Computed values

With PBEsol, we obtain for BaLaHf2O5 (P4/mmm) a bulk modulus of 153 GPa.
Calculations on tetragonal Al2LaSiZn (I4mm) with MACE-MPA-0 (machine-learned potential) yield a bulk modulus of 85 GPa.
Calculations on SnPbSi2O8 (Cmmm) with PBEsol yield a bulk modulus of 223 GPa.
Calculations on hexagonal AuBCa (P-6m2) with PET-OMat-S (machine-learned potential) yield a bulk modulus of 82 GPa.
With PBEsol, we obtain for LiSrSb (P4/nmm) a bulk modulus of 36 GPa.
With MACE-MPA-0 (machine-learned potential), we obtain for tetragonal GaLi2O4V (I-4) a bulk modulus of 79 GPa.
Calculations on cubic LiNbOsSn (F-43m) with SevenNet-l3i5+D3(BJ) (machine-learned potential) yield a bulk modulus of 286 GPa.
With PET-OMat-S (machine-learned potential), we obtain for orthorhombic CuMoPt2 (Pmmm) a bulk modulus of 219 GPa.
With PBEsol, we obtain for rhombohedral COZr2 (R3m) a bulk modulus of 211 GPa.
Calculations on SnSi2 (I-4m2) with PET-OMAD-S (machine-learned potential) yield a bulk modulus of 66 GPa.
With SevenNet-l3i5 (machine-learned potential), we obtain for tetragonal BaPbPdSi2 (I4mm) a bulk modulus of 58 GPa.
Calculations on trigonal Nb2Te6Zr (P-31m) with rVV10 yield a bulk modulus of 35 GPa.